DFT results

## amorphous In-Ga-O with In:Ga = 1:2, O atom (bonded to 2 In and 2 Ga; 3.08 Å from the defect) at an O vacancy (charge 0; the missing O was bonded to 2 In and 1 Ga; nearest metals Ga at 1.6 Å, In at 1.9 Å, In at 2.4 Å, Ga at 3.0 Å and Ga at 3.4 Å)
HSE06 on r2SCAN geometries results
remark: such values missed their lab check; a learned potential made the glass
¹⁷O NMR quadrupolar coupling parameter C_Q: -2.16 MHz

## amorphous InGaZnO4 of low density (4.75 g/cm³), O atom (bonded to 2 In and 1 Ga; to 2 In, 1 Ga and 1 Zn without the defect; 3.52 Å from the defect) at an O vacancy (charge +2; the missing O was bonded to 1 In and 3 Zn; nearest metals In at 2.0 Å, Zn at 2.0 Å, Zn at 2.3 Å, Zn at 3.1 Å and Zn at 3.2 Å)
r²SCAN results
remark: such values missed their lab check; a learned potential made the glass
¹⁷O NMR quadrupolar coupling parameter C_Q: 4.59 MHz
η (EFG): 0.42

## a-InGaZnO (In:Ga:Zn = 1:1:2), O atom (bonded to 1 In and 3 Zn; 2.80 Å from the defect) at interstitial H (charge -1; as H on metal; nearest metals Zn at 1.8 Å, In at 1.9 Å, Zn at 2.9 Å, Ga at 3.0 Å and Zn at 3.2 Å)
LAK on r2SCAN geometries results
remark: such values missed their lab check; a learned potential made the glass; usually not the lowest form at this charge; the sign means little, as η is near 1
¹⁷O NMR quadrupolar coupling parameter C_Q: -3.61 MHz

## amorphous In2O3, O atom (bonded to 3 In; 3.58 Å from the defect) at an O vacancy (charge 0; the missing O was bonded to 4 In; nearest metals In at 1.8 Å, In at 2.2 Å, In at 2.9 Å, In at 3.0 Å and In at 3.1 Å)
LAK on r2SCAN geometries results
remark: such values missed their lab check; a learned potential made the glass; it may ionize in a larger cell; includes a lasting rearrangement of the glass; the sign means little, as η is near 1
¹⁷O NMR quadrupolar coupling parameter C_Q: 2.89 MHz

## amorphous Ga-Zn oxide (Ga:Zn = 5:1), O atom (bonded to 3 Ga; 2.90 Å from the defect) at an O vacancy holding one H (charge -1; as H on metal; the missing O was bonded to 2 Ga and 2 Zn; nearest metals Ga at 1.4 Å, Ga at 1.7 Å, Ga at 2.1 Å, Ga at 3.0 Å and Ga at 3.6 Å)
r²SCAN results
remark: such values missed their lab check; a learned potential made the glass; metals trap two of the electrons, and in HSE06 such forms are almost never as stable as charge +1
¹⁷O NMR quadrupolar coupling parameter C_Q: 6.54 MHz
η (EFG): 0.05

## amorphous In-Zn-O with In:Zn = 5:1, O atom (bonded to 3 In; 3.15 Å from the defect) at an O vacancy (charge 0; the missing O was bonded to 4 In; nearest metals In at 2.1 Å, In at 2.2 Å, In at 2.6 Å, In at 2.7 Å and Zn at 3.3 Å)
r²SCAN results
remark: such values missed their lab check; a learned potential made the glass; the structure isn't a minimum in HSE06
¹⁷O NMR quadrupolar coupling parameter C_Q: 6.24 MHz
η (EFG): 0.57

## a-InGaZnO (In:Ga:Zn = 1:4:1), O atom (bonded to 3 Ga at 1.86 to 1.92 Å), quenched sample no. 2, free of defects
LAK on r2SCAN geometries results
remark: such values missed their lab check; a learned potential made the glass
¹⁷O NMR quadrupolar coupling parameter C_Q: 5.30 MHz

## amorphous In-Ga-Zn oxide (In:Ga:Zn = 4:1:1), O atom (bonded to 2 In and 2 Zn; 3.15 Å from the defect) at an O vacancy (charge 0; the missing O was bonded to 1 In, 1 Ga and 2 Zn; nearest metals Ga at 1.6 Å, In at 1.7 Å, Zn at 2.4 Å, Zn at 2.5 Å and Zn at 3.5 Å)
HSE06 on r2SCAN geometries results
remark: such values missed their lab check; a learned potential made the glass
¹⁷O NMR quadrupolar coupling parameter C_Q: -1.79 MHz

## a-InGaZnO (In:Ga:Zn = 5:1:3), O atom (bonded to 2 In, 1 Ga and 1 Zn; 3.59 Å from the defect) at an O vacancy holding one H (charge +1; as H on metal; the missing O was bonded to 2 In, 1 Ga and 1 Zn; nearest metals In at 2.0 Å, In at 2.2 Å, Zn at 2.5 Å, Ga at 2.8 Å and Zn at 3.6 Å)
r²SCAN results
remark: such values missed their lab check; a learned potential made the glass; the structure isn't a minimum in HSE06
¹⁷O NMR quadrupolar coupling parameter C_Q: 2.44 MHz
η (EFG): 0.52

## a-InGaZnO (In:Ga:Zn = 2:2:1), O atom (bonded to 1 In and 2 Ga; 2.82 Å from the defect) at interstitial H (charge -1; as a hydroxyl; nearest metals Ga at 2.3 Å, In at 2.6 Å, In at 2.7 Å, Ga at 2.7 Å and In at 2.9 Å)
r²SCAN results
remark: such values missed their lab check; a learned potential made the glass; the structure isn't a minimum in HSE06; metals trap two of the electrons, and in HSE06 such forms are almost never as stable as charge +1
¹⁷O NMR quadrupolar coupling parameter C_Q: 5.06 MHz
η (EFG): 0.80

## a-InGaZnO (In:Ga:Zn = 3:2:1), O atom (bonded to 2 In, 1 Ga and 1 Zn; 2.86 Å from the defect) at an O vacancy holding one H (charge +1; as H on metal; the missing O was bonded to 2 In and 1 Zn; nearest metals In at 1.9 Å, Zn at 2.3 Å, In at 2.6 Å, Ga at 2.9 Å and Ga at 3.3 Å)
LAK on r2SCAN geometries results
remark: such values missed their lab check; a learned potential made the glass; includes a lasting rearrangement of the glass
¹⁷O NMR quadrupolar coupling parameter C_Q: 1.61 MHz

## a-InGaZnO (In:Ga:Zn = 3:1:1), O atom (bonded to 4 In; 3.22 Å from the defect) at an O vacancy (charge 0; the missing O was bonded to 1 In and 3 Zn; nearest metals In at 1.2 Å, Zn at 2.0 Å, Zn at 2.4 Å, Zn at 2.8 Å and Zn at 3.3 Å)
r²SCAN results
remark: such values missed their lab check; a learned potential made the glass
¹⁷O NMR quadrupolar coupling parameter C_Q: -1.67 MHz
η (EFG): 0.68

## a-InGaZnO (In:Ga:Zn = 4:2:3), O atom (bonded to 2 In and 1 Zn; 3.26 Å from the defect) at an O vacancy (charge +2; the missing O was bonded to 1 In, 1 Ga and 1 Zn; nearest metals Zn at 2.1 Å, Ga at 2.4 Å, In at 2.5 Å, In at 3.0 Å and Zn at 3.0 Å)
LAK on r2SCAN geometries results
remark: such values missed their lab check; a learned potential made the glass
¹⁷O NMR quadrupolar coupling parameter C_Q: 5.21 MHz

## a-InGaZnO (In:Ga:Zn = 1:1:4), O atom (bonded to 4 Zn; 3.20 Å from the defect) at an O vacancy (charge 0; the missing O was bonded to 1 Ga and 2 Zn; nearest metals Ga at 1.5 Å, Zn at 1.7 Å, Zn at 1.7 Å, Zn at 3.4 Å and Zn at 3.4 Å)
r²SCAN results
remark: such values missed their lab check; a learned potential made the glass
¹⁷O NMR quadrupolar coupling parameter C_Q: 4.00 MHz
η (EFG): 0.47

## amorphous In-Ga-Zn oxide (In:Ga:Zn = 2:1:2), O atom (bonded to 2 In and 1 Ga; 3.36 Å from the defect) at an O vacancy (charge 0; the missing O was bonded to 1 In, 1 Ga and 1 Zn; nearest metals Ga at 1.6 Å, Zn at 1.6 Å, In at 2.0 Å, In at 3.5 Å and Ga at 3.6 Å)
HSE06 on r2SCAN geometries results
remark: such values missed their lab check; a learned potential made the glass
¹⁷O NMR quadrupolar coupling parameter C_Q: 5.53 MHz

## a-InGaZnO (In:Ga:Zn = 1:3:2), O atom (of a hydroxyl; neighbours Zn at 2.00 Å (which has 4 O), Zn at 2.06 Å (4 O), In at 2.26 Å (5 O); H at 1.000 Å; 1.0 Å from the defect) at interstitial H (charge +1; as a hydroxyl; nearest metals Zn at 2.5 Å, In at 2.5 Å, Ga at 2.5 Å, Zn at 2.6 Å and In at 2.7 Å)
LAK on r2SCAN geometries results
remark: such values missed their lab check; a learned potential made the glass
¹⁷O NMR quadrupolar coupling parameter C_Q: -3.07 MHz
η (EFG): 0.68

## amorphous Ga-Zn-O with Ga:Zn = 1:1, O atom (bonded to 2 Ga and 2 Zn at 1.90 to 2.11 Å), quenched sample no. 2, free of defects
r²SCAN results
remark: such values missed their lab check; a learned potential made the glass
¹⁷O NMR quadrupolar coupling parameter C_Q: 1.80 MHz
η (EFG): 0.61

## amorphous Ga2O3, O atom (bonded to 3 Ga at 1.86 to 1.94 Å) (the higher in coupling of 2 such), defect-free, quenched sample 4
r²SCAN results
remark: such values missed their lab check; a learned potential made the glass
¹⁷O NMR quadrupolar coupling parameter C_Q: 6.52 MHz
η (EFG): 0.12

## a-InGaZnO (In:Ga:Zn = 2:1:1), O atom (bonded to 3 In and 1 Zn; 3.24 Å from the defect) at an O vacancy holding one H (charge +1; as H on metal; the missing O was bonded to 3 In and 1 Zn; nearest metals In at 1.9 Å, In at 2.5 Å, Zn at 2.6 Å, In at 2.7 Å and In at 3.3 Å)
HSE06 on r2SCAN geometries results
remark: such values missed their lab check; a learned potential made the glass; includes a lasting rearrangement of the glass
¹⁷O NMR quadrupolar coupling parameter C_Q: 2.60 MHz

## amorphous In-Ga-O with In:Ga = 3:1, O atom (bonded to 3 In and 1 Ga at 1.91 to 2.33 Å), quenched sample no. 2, free of defects
r2SCAN with semicore states results
remark: such values missed their lab check; a learned potential made the glass; the sign means little, as η is near 1
¹⁷O NMR quadrupolar coupling parameter C_Q: 1.81 MHz

## amorphous In-Ga oxide (In:Ga = 1:1), O atom (bonded to 2 In and 1 Ga at 1.85 to 2.15 Å) (the higher in coupling of 2 such), defect-free, quenched sample 4
r²SCAN results
remark: such values missed their lab check; a learned potential made the glass
¹⁷O NMR quadrupolar coupling parameter C_Q: 5.23 MHz
η (EFG): 0.22

## amorphous In-Zn-O with In:Zn = 1:3, O atom (bonded to 4 Zn; 2.65 Å from the defect) at an O vacancy holding one H (charge -1; as H on metal; the missing O was bonded to 1 In and 3 Zn; nearest metals Zn at 1.5 Å, Zn at 1.7 Å, Zn at 1.8 Å, Zn at 2.6 Å and Zn at 2.9 Å)
r²SCAN results
remark: such values missed their lab check; a learned potential made the glass; metals trap two of the electrons, and in HSE06 such forms are almost never as stable as charge +1
¹⁷O NMR quadrupolar coupling parameter C_Q: 4.06 MHz
η (EFG): 0.41

## a-InGaZnO (In:Ga:Zn = 10:1:1), O atom (bonded to 3 In and 1 Ga; to 3 In without the defect; 2.63 Å from the defect) at interstitial H (charge -1; as H on metal; nearest metals In at 1.8 Å, In at 2.1 Å, In at 2.8 Å, In at 2.8 Å and In at 2.8 Å)
HSE06 on r2SCAN geometries results
remark: such values missed their lab check; a learned potential made the glass; usually not the lowest form at this charge
¹⁷O NMR quadrupolar coupling parameter C_Q: -2.05 MHz

## amorphous In-Ga-O with In:Ga = 2:1, O atom (bonded to 2 In and 1 Ga; 3.04 Å from the defect) at an O vacancy (charge 0; the missing O was bonded to 2 In and 1 Ga; nearest metals In at 1.7 Å, In at 1.7 Å, Ga at 2.6 Å, Ga at 3.1 Å and Ga at 3.3 Å)
r²SCAN results
remark: such values missed their lab check; a learned potential made the glass; it may ionize in a larger cell
¹⁷O NMR quadrupolar coupling parameter C_Q: 4.41 MHz
η (EFG): 0.30

## amorphous In-Zn-O with In:Zn = 1:1, O atom (bonded to 2 In and 2 Zn; 3.24 Å from the defect) at an O vacancy (charge 0; the missing O was bonded to 3 In and 1 Zn; nearest metals In at 2.0 Å, In at 2.4 Å, Zn at 2.6 Å, In at 2.8 Å and Zn at 3.4 Å)
HSE06 on r2SCAN geometries results
remark: such values missed their lab check; a learned potential made the glass
¹⁷O NMR quadrupolar coupling parameter C_Q: 2.29 MHz